{"compound": "amorphous Si3N4 surface with 4.3 NH2 nm⁻² and 4.3 NH nm⁻²", "system": "reaction N-H* + SiPh(OMe)3 → N-SiPh(OMe)2* + MeOH (SiPh(OMe)3 = trimethoxy(phenyl)silane), lateral cell area: 1.16 nm²", "method": "optB88-vdW//r²SCAN+rVV10", "remark": "r2SCAN+rVV10 missed its lab check on barriers; its edge-sharing tetrahedra may be unusually reactive; one patch of a glass that a learned potential made; the slab has a lower form", "apparent barrier (transition state vs. separated reactants) [eV]": 0.19}
{"compound": "clean tungsten (110) surface", "system": "reaction Ta(NtBu)(NMe2)3 → C10H26N4Ta* + H* (by C-H scission; Ta(NtBu)(NMe2)3 = (tert-butylimido)tris(dimethylamido)tantalum) at a full inhibitor layer of (dimethylamino)trimethylsilane (bound by SiMe3(NMe2) → SiC5H14N* + ½ H2; 2.0 per nm²), lateral cell area: 1.48 nm²", "method": "rev-vdW-DF2//r²SCAN+rVV10", "remark": "not checked against measurements; the inhibitors move aside, over an unknown barrier", "apparent barrier (transition state vs. separated reactants) [eV]": 0.94, "energy barrier with respect to the adsorbed state [eV]": 1.58, "inhibitor-induced shift in transition-state energy (inhibited minus uninhibited surface, each at its best site) [eV]": 4.32, "reaction energy before product desorption, relative to the separated reactants [eV]": -0.15}
{"compound": "amorphous SiO2 with a methylated surface, used as a model of SiOCH, having 2.8 Si-CH3 and 1.4 OH per square nanometer", "system": "reaction C-H* + RuO4 → C-(RuO4·H)* at a full inhibitor layer of bis(dimethylamino)dimethylsilane (bound by SiMe2(NMe2)2 + H* → SiC4H12N* + C2H7N; 0.7 per nm²), lateral cell area: 1.45 nm²", "method": "rev-vdW-DF2//r²SCAN+rVV10", "remark": "not checked against measurements; one patch of a glass that a learned potential made; the slab may have a lower form", "apparent barrier (transition state vs. separated reactants) [eV]": 0.89, "energy barrier with respect to the adsorbed state [eV]": 1.29, "inhibitor-induced shift in transition-state energy (inhibited minus uninhibited surface, each at its best site) [eV]": 0.06, "reaction energy before product desorption, relative to the separated reactants [eV]": -0.65}
{"compound": "clean ruthenium (0001) surface", "system": "reaction [C5H14NSi]* + Hf(OtBu)4 → OtBu* + [C5H14NSi]Hf(OtBu)3* (Hf(OtBu)4 = tetrakis(tert-butoxo)hafnium) at a full inhibitor layer of (dimethylamino)trimethylsilane (bound by SiMe3(NMe2) → SiC5H14N* + ½ H2; 1.9 per nm²), less one molecule per cell,, lateral cell area: 1.57 nm²", "method": "rev-vdW-DF2//r²SCAN+rVV10", "remark": "not checked against measurements; from a constrained structure, not a true saddle", "apparent barrier (transition state vs. separated reactants) [eV]": 1.94, "energy barrier with respect to the adsorbed state [eV]": 2.91}
{"compound": "OH-terminated amorphous HfO2 (6.7 OH nm⁻²)", "system": "reaction O-H* + Hf(NMe2)4 → O-Hf(NMe2)3* + HNMe2 (Hf(NMe2)4 = tetrakis(dimethylamido)hafnium) at a full inhibitor layer of chlorotrimethylsilane (bound by SiMe3Cl + H* → SiC3H9* + HCl; 2.5 per nm²), lateral cell area: 1.19 nm²", "method": "r²SCAN+rVV10", "remark": "not checked against measurements; a surface atom is drawn up, over an unknown barrier; from a constrained structure, not a true saddle; one patch of a glass that a learned potential made; the true top may be higher", "apparent barrier (transition state vs. separated reactants) [eV]": 0.70, "energy barrier with respect to the adsorbed state [eV]": 1.61, "inhibitor-induced shift in transition-state energy (inhibited minus uninhibited surface, each at its best site) [eV]": 2.75}
{"compound": "bare Co(0001)", "system": "reaction MoO2Cl2 → MoOCl2* + O* at a full inhibitor layer of acetylacetone (enol) (bound by Hacac → C5H7O2* + ½ H2; 2.7 per nm²), less one molecule per cell,, 1.47 nm² cell", "method": "optB88-vdW//r²SCAN+rVV10", "remark": "not checked against measurements; from a constrained structure, not a true saddle", "apparent barrier (transition state vs. separated reactants) [eV]": -1.63, "energy barrier with respect to the adsorbed state [eV]": 0.50, "inhibitor-induced shift in transition-state energy (inhibited minus uninhibited surface, each at its best site) [eV]": -0.12}
{"compound": "clean molybdenum (110) surface", "system": "reaction MoCl5 → MoCl4* + Cl* at a full inhibitor layer of ethanethiol (bound by EtSH → C2H5S* + ½ H2; 5.9 per nm²), lateral cell area: 1.54 nm²", "method": "rev-vdW-DF2//r²SCAN+rVV10", "remark": "not checked against measurements; the inhibitors move aside, over an unknown barrier; the top may be a constrained point on the way into the layer", "apparent barrier (transition state vs. separated reactants) [eV]": -0.54}
{"compound": "native-oxide model for ruthenium consisting of a disordered RuO2 layer on Ru(0001) with 3.8 OH per square nanometre", "system": "reaction O-[C3H9Si]* + Ru(EtCp)2 → O-Ru(EtCp)* + [C3H9Si]EtCp (Ru(EtCp)2 = bis(ethylcyclopentadienyl)ruthenium) at a full inhibitor layer of (dimethylamino)trimethylsilane (bound by SiMe3(NMe2) + H* → SiC3H9* + C2H7N; 2.5 per nm²), lateral cell area: 1.57 nm²", "method": "r²SCAN+rVV10", "remark": "not checked against measurements; from a constrained structure, not a true saddle; one patch of a glass that a learned potential made", "apparent barrier (transition state vs. separated reactants) [eV]": 3.69, "energy barrier with respect to the adsorbed state [eV]": 4.40}
{"compound": "amorphous Al2O3 with 7.2 OH per nm²", "system": "reaction O-[C6H15Si]* + MoO2Cl2 → O-MoOCl2(O[C6H15Si])* at a full inhibitor layer of butyl(dimethylamino)dimethylsilane (bound by SiMe2(nBu)(NMe2) + H* → SiC6H15* + C2H7N; 2.7 per nm²), less one molecule per cell,, 1.11 nm² cell", "method": "HSE06-D3(BJ)//r²SCAN+rVV10", "remark": "not checked against measurements; an unconfirmed saddle; one patch of a glass that a learned potential made; the reference layer relaxed to a lower form; the slab has a lower form", "apparent barrier (transition state vs. separated reactants) [eV]": 0.15, "energy barrier with respect to the adsorbed state [eV]": 1.31}
{"compound": "methyl-terminated OSG (SiCOH) with Me/Si ≈ 0.67 (Si27C18O45H54 cell)", "system": "reaction Si-O + HCl → Si-Cl + H-O of one molecule with one Si-O bond, single site chosen for a low-energy transition state: bond length 1.65 Å, Si under attack with 3 O and 1 C neighbors, departing O with 2 Si neighbors and a bond angle of 127°", "method": "rev-vdW-DF2 on r²SCAN+rVV10 geometries", "remark": "barely checked against measurements; the glass is a bond-switching model; probably about 0.2 eV too low, to judge by coupled cluster on molecules", "transition state energy ETS (referenced to the free gas and pristine glass) [eV]": 0.74, "E_act with respect to the molecule's most favorable state next to the bond [eV]": 0.89}
{"compound": "phosphosilicate glass (PSG) with P:Si = 1:8 (Si32P4O74 model)", "system": "reaction P-O + NH3 → P-NH2 + H-O of one molecule with one P-O bond, at a representative 1.57 Å P–O bond, attacked P coordinated by 4 O, leaving O by 1 P and 1 Si, P–O–Si angle 134°", "method": "r²SCAN+rVV10", "remark": "barely checked against measurements; the glass is a bond-switching model; probably about 0.2 eV too low, to judge by coupled cluster on molecules; the highest of 2 saddles; the H passes by way of another atom; a higher saddle may lie on the way", "transition state energy ETS (referenced to the free gas and pristine glass) [eV]": 1.38, "E_act with respect to the molecule's most favorable state next to the bond [eV]": 1.83}
{"compound": "bare TiN(100)", "system": "reaction WF6 → WF5* + F* at a full inhibitor layer of aniline (bound by aniline → C6H6N* + ½ H2; 4.5 per nm²), less one molecule per cell,, 1.78 nm² cell", "method": "optB88-vdW//r²SCAN+rVV10", "remark": "not checked against measurements; the top may be a constrained point on the way into the layer", "apparent barrier (transition state vs. separated reactants) [eV]": -0.59, "inhibitor-induced shift in transition-state energy (inhibited minus uninhibited surface, each at its best site) [eV]": 2.05}
{"compound": "amorphous Ta2O5 with 4.7 OH per nm²", "system": "reaction O-H* + MoO2Cl2 → O-MoOCl2(OH)* at a full inhibitor layer of ethanol (bound by EtOH + OH* → C2H5O* + H2O; 4.7 per nm²), less one molecule per cell,, 1.27 nm² cell", "method": "ωB97M-V//r²SCAN+rVV10", "remark": "not checked against measurements; one patch of a glass that a learned potential made; the slab has a lower form", "apparent barrier (transition state vs. separated reactants) [eV]": -0.37, "energy barrier with respect to the adsorbed state [eV]": 0.79, "inhibitor-induced shift in transition-state energy (inhibited minus uninhibited surface, each at its best site) [eV]": 0.98, "reaction energy before product desorption, relative to the separated reactants [eV]": -0.59}
{"compound": "amorphous GeS2", "system": "reaction Ge-S + HF → Ge-F + H-S of one molecule with one Ge-S bond, mean over 3 typical bonds", "method": "r²SCAN on r²SCAN+rVV10 geometries", "remark": "barely checked against measurements; a learned potential made the glass; probably about 0.2 eV too low, to judge by coupled cluster on molecules", "transition state energy ETS (referenced to the free gas and pristine glass) [eV]": 1.09, "E_act with respect to the molecule's most favorable state next to the bond [eV]": 1.06}
{"compound": "hydrogenated amorphous silicon carbonitride (SiCN:H) with 39% H (modelled as Si36N22C28H54)", "system": "reaction Si-CH3 + HBr → Si-Br + CH4 of one molecule with one Si-CH3 bond, at one 1.87 Å bond picked as typical, with the attacked Si bonded to 1 H and 3 C, and the leaving C to 3 H and 1 Si at angles of 105°, 113° and 114° to the bond", "method": "r²SCAN+rVV10", "remark": "barely checked against measurements; the glass is a bond-switching model; probably about 0.2 eV too low, to judge by coupled cluster on molecules; a higher saddle may lie on the way", "transition state energy ETS (referenced to the free gas and pristine glass) [eV]": 0.94, "E_act with respect to the molecule's most favorable state next to the bond [eV]": 1.09}
{"compound": "amorphous SiOCN with 11% H (modelled as Si40O40N18C10H14)", "system": "reaction Si-N + HCl → Si-Cl + H-N of one molecule with one Si-N bond, at one 1.69 Å bond picked for a low transition state, with the attacked Si bonded to 2 O and 2 N, and the leaving N to 1 H and 2 Si at angles of 117° and 135° to the bond", "method": "PBE0-D3(BJ) on r²SCAN+rVV10 geometries", "remark": "barely checked against measurements; the glass is a bond-switching model; probably about 0.2 eV too low, to judge by coupled cluster on molecules; the highest of 2 saddles; the attacked bond doesn't fully break; a higher saddle may lie on the way", "transition state energy ETS (referenced to the free gas and pristine glass) [eV]": 0.23, "E_act with respect to the molecule's most favorable state next to the bond [eV]": 0.79}
{"compound": "glassy SiO_x at x = 1.75 (Si40O70 structural model)", "system": "reaction Si-Si + HF → Si-F + H-Si of one molecule with one Si-Si bond, at one representative 2.32 Å bond, attacked Si coordinated to 3 O and 1 Si, leaving Si coordinated to 3 O and 1 Si at 104°, 114° and 115° to that bond", "method": "rev-vdW-DF2 on r²SCAN+rVV10 geometries", "remark": "barely checked against measurements; the glass is a bond-switching model; other bonds change too; probably about 0.2 eV too low, to judge by coupled cluster on molecules", "transition state energy ETS (referenced to the free gas and pristine glass) [eV]": 1.27, "E_act with respect to the molecule's most favorable state next to the bond [eV]": 1.72}
{"compound": "clean platinum (111) surface", "system": "reaction Ru(tmm)(CO)3 → C7H5O3Ru* + H* (by C-H scission; Ru(tmm)(CO)3 = tricarbonyl(trimethylenemethane)ruthenium) at a full inhibitor layer of ethanol (bound by EtOH → C2H5O* + ½ H2; 4.2 per nm²), lateral cell area: 1.67 nm²", "method": "r²SCAN+rVV10", "remark": "not checked against measurements; the reference layer relaxed to a lower form", "apparent barrier (transition state vs. separated reactants) [eV]": 1.31, "energy barrier with respect to the adsorbed state [eV]": 1.83, "inhibitor-induced shift in transition-state energy (inhibited minus uninhibited surface, each at its best site) [eV]": 4.34, "reaction energy before product desorption, relative to the separated reactants [eV]": 0.73}
{"compound": "amorphous WO3 slab with a surface OH density of 4.1 per nm², modeling the native oxide on tungsten", "system": "reaction O-H* + MoO2Cl2 → O-MoO2Cl* + HCl at a full inhibitor layer of bis(dimethylamino)dimethylsilane (bound by SiMe2(NMe2)2 + 2 H* → SiC4H13N* + C2H7N; 2.0 per nm²), less one molecule per cell,, lateral cell area: 1.46 nm²", "method": "optB88-vdW//r²SCAN+rVV10", "remark": "not checked against measurements; from a constrained structure, not a true saddle; one patch of a glass that a learned potential made", "apparent barrier (transition state vs. separated reactants) [eV]": -0.87, "energy barrier with respect to the adsorbed state [eV]": 0.49, "inhibitor-induced shift in transition-state energy (inhibited minus uninhibited surface, each at its best site) [eV]": -0.59}
{"compound": "a-Si2N2O surface with 1.7 NH2 nm⁻², 3.4 OH nm⁻² and 3.4 NH nm⁻²", "system": "reaction Ru(tmm)(CO)3 → Ru(tmm)(CO)2* + CO (Ru(tmm)(CO)3 = tricarbonyl(trimethylenemethane)ruthenium) at a full inhibitor layer of (dimethylamino)trimethylsilane (bound by SiMe3(NMe2) + H* → SiC3H9* + C2H7N; 2.5 per nm²), less one molecule per cell,, lateral cell area: 1.18 nm²", "method": "r²SCAN+rVV10", "remark": "not checked against measurements; its edge-sharing tetrahedra may be unusually reactive; one patch of a glass that a learned potential made; the slab has a lower form", "apparent barrier (transition state vs. separated reactants) [eV]": 1.28, "energy barrier with respect to the adsorbed state [eV]": 1.91, "inhibitor-induced shift in transition-state energy (inhibited minus uninhibited surface, each at its best site) [eV]": 0.32, "reaction energy before product desorption, relative to the separated reactants [eV]": 0.72, "ΔE, separated reactants → separated products [eV]": 1.01}
{"compound": "organosilicate glass (SiCOH) with CH2 as a quarter of its bridges (modelled as Si32C16O48H32)", "system": "reaction Si-O + HBr → Si-Br + H-O of one molecule with one Si-O bond, lowest found in a search over such bonds", "method": "r²SCAN+rVV10", "remark": "barely checked against measurements; the glass is a bond-switching model; probably about 0.2 eV too low, to judge by coupled cluster on molecules; the attacked bond doesn't fully break", "transition state energy ETS (referenced to the free gas and pristine glass) [eV]": 0.80}
{"compound": "monoclinic ZrO2(-111), hydroxylated (4.5 bridging OH per nm²)", "system": "reaction [C4H12NSi]* + Ru(EtCp)2 → EtCp* + [C4H12NSi]Ru(EtCp)* (Ru(EtCp)2 = bis(ethylcyclopentadienyl)ruthenium) at a full inhibitor layer of bis(dimethylamino)dimethylsilane (bound by SiMe2(NMe2)2 + H* → SiC4H12N* + C2H7N; 2.3 per nm²), lateral cell area: 1.33 nm²", "method": "rev-vdW-DF2//r²SCAN+rVV10", "remark": "not checked against measurements; from a constrained structure, not a true saddle; the reference layer relaxed to a lower form", "apparent barrier (transition state vs. separated reactants) [eV]": 5.26, "energy barrier with respect to the adsorbed state [eV]": 5.78}
{"compound": "4H-SiC(11-20):H", "system": "reaction SiH2(g) + H* → SiH3* (insertion in a surface bond) at a surface Si atom, 1.07 nm² slab cell", "method": "rev-vdW-DF2//r²SCAN+rVV10", "remark": "not checked against measurements; a structure isn't fully relaxed", "apparent activation energy (TS relative to the separated reactants) [eV]": -0.87}